{"formula": "LiNbRu2", "sg": "Fm-3m", "xc": "r2SCAN meta-GGA", "formation energy per atom [eV atom⁻¹]": -0.12}
{"formula": "Ta₃CoB₄", "sg": "Cmcm, #63", "xc": "r2SCAN meta-GGA", "average volume per atom [Å^3/atom]": 10.3}
{"formula": "Hf₂Ni₅N", "sg": "C2, #5", "xc": "the learned potential PET-OMATPES, at its own relaxed structure and not DFT's", "volume V after geometry optimisation with a machine-learned force field [Å^3/atom]": 12.11, "MLIP formation energy (MLIP-relaxed structures) [eV atom⁻¹]": -0.675, "formation energy with respect to competing phases, with relaxations and energies from the same ML interatomic potential [meV per atom]": 79}
{"formula": "AlB", "sg": "P-6m2, #187", "xc": "r2SCAN meta-GGA", "ρ_calc [g/cm3]": 2.98, "E_compound − E_competing phases [meV per atom]": 27, "E_coh [eV atom⁻¹]": 4.91, "DOS at E_F [per eV per atom]": 0.19}
{"formula": "V₂SiO₄", "sg": "Fd-3m, #227", "xc": "HSE06 hybrid DFT", "theoretical E_g (direct) [eV]": 3.07, "ρ_calc [g/cm3]": 4.65, "E_compound − E_competing phases [meV per atom]": -49}
{"formula": "Co₃B₇O₁₃Br", "sg": "Cc, #9", "xc": "r2SCAN meta-GGA", "rigidity modulus [GPa]": 98, "tensile modulus [GPa]": 241}
{"formula": "NiTi₂NbN₅", "sg": "Cm, #8", "xc": "r2SCAN meta-GGA", "ρ_calc [g/cm3]": 5.41, "E_compound − E_competing phases [meV per atom]": 106, "E_coh [eV atom⁻¹]": 6.03}
{"formula": "CaPdO₃", "sg": "Cmcm, #63", "xc": "r2SCAN meta-GGA", "total magnetic moment per atom [μB/atom]": 0.00}
{"formula": "Fe₂Co₂B", "sg": "P4/nmm, #129", "xc": "r2SCAN meta-GGA", "total magnetic moment per atom [μB/atom]": 1.50}
{"formula": "NH4CdCl3-type strontium hafnium selenide", "xc": "r2SCAN+rVV10", "theoretical E_g (direct) [eV]": 0.51}
{"formula": "SrTaCu₂As₃", "sg": "Pnma, #62", "xc": "r2SCAN meta-GGA", "total magnetic moment per atom [μB/atom]": 0.00}
{"formula": "YIF₈", "sg": "P1, #1", "xc": "r2SCAN+rVV10", "average volume per atom [Å^3/atom]": 19.1}
{"formula": "AlTa₃N₆", "sg": "Pnma, #62", "xc": "r2SCAN meta-GGA", "formation energy per atom [eV atom⁻¹]": -1.21}
{"formula": "Sr₄SiSe₂", "sg": "C2/m, #12", "case": "NSP calculation", "xc": "r2SCAN meta-GGA", "ρ_calc [g/cm3]": 3.69, "E_coh [eV atom⁻¹]": 3.86, "DOS at E_F [per eV per atom]": 0.042}
{"formula": "NbVS₄", "sg": "Pmma, #51", "xc": "HSE06 hybrid DFT", "theoretical E_g (direct) [eV]": 0.95}
{"formula": "LiGa3GeBiSb", "sg": "P3m1", "xc": "r2SCAN+D4", "average volume per atom [Å^3/atom]": 24.4}